Calculated properties

Compound  Symmetry  Method  Remark  Heat of formation [eV/atom]  measured
Y$_3$PtZn$_2$  P4/mmm  r²SCAN  -  -0.72  -
ZnTaVO$_6$  P1  AM05  doubtful: it includes the strain energy of another functional's geometry  -2.23  -
MnPdNi$_{10}$  C2/m  MACE-MPA-0 (machine-learned potential)  -  -0.02  -
RbO$_4$Cl  I$\bar{4}$2m  r²SCAN  -  -0.72  RbO4Cl (orthorhombic, Pnma): formation enthalpy -437 kJ/mol (298 K)
Ba$_2$Ag$_2$SnAs  P$\bar{6}$m2  GGA-PBEsol  -  -0.64  -
Sr$_2$Zn$_4$InGaGe$_2$  Amm2  PET-OMAD-S (machine-learned potential)  -  -0.37  -
InAlPAs  P222$_1$  LAK  doubtful: it includes the strain energy of another functional's geometry  -0.53  -
Li$_3$BiS$_4$  I$\bar{4}$2m  LDA  doubtful: it includes the strain energy of another functional's geometry  -0.80  -